Computed values

GGA-PBEsol run on Cs2K2OsO4 in C2/m, (010) surface, 12.8 Å film finished: electron affinity = 2.26 eV
HSE06@PBE run on theta-Al2O3 in C2/m, (100) surface, 11.5 Å film finished: electron affinity = 1.97 eV [experimental value: Al2O3 (phase not stated): electron affinity 1.35 eV]
GGA-PBEsol run on (11-20)-oriented KZnP surface in P6_3/mmc, d_slab = 6.1 Å finished: electron affinity = 2.91 eV
r²SCAN+D3(BJ) run on Mg2C3 in C2/m, (100) surface, 9.3 Å film finished: electron affinity = 3.02 eV